* SrTl2Se2O8 (R-3m): PBEsol (remark: without LO-TO splitting) highest zone-center phonon frequency 844 cm⁻¹
* YAuOSe (Cmme): SevenNet-l3i5 (machine-learned potential) (remark: without LO-TO splitting) highest zone-center phonon frequency 465 cm⁻¹
* Ti-Ir-Zn compound Ti4IrZn3 (Pmmm): PBEsol (remark: without LO-TO splitting) highest zone-center phonon frequency 312 cm⁻¹
* tungsten vanadium cobalt silicide W2VCo2Si4 (P3m1): PBEsol (remark: without LO-TO splitting) highest zone-center phonon frequency 418 cm⁻¹
* Nb-Mo-Ag-Al compound NbMoAgAl5 (Pmm2): HSE06 (remark: without LO-TO splitting) highest zone-center phonon frequency 380 cm⁻¹
* scandium chromium hafnium nitride Sc3CrHf3N8 (R-3m): MACE-MPA-0 (machine-learned potential) (remark: without LO-TO splitting) highest zone-center phonon frequency 615 cm⁻¹
* Hf5ZrC2 (C2): SevenNet-0 (machine-learned potential) (remark: without LO-TO splitting) highest zone-center phonon frequency 621 cm⁻¹
* Co-Pt-Ru-Al compound CoPtRu2Al4 (P4mm): r2SCAN (remark: without LO-TO splitting) highest zone-center phonon frequency 394 cm⁻¹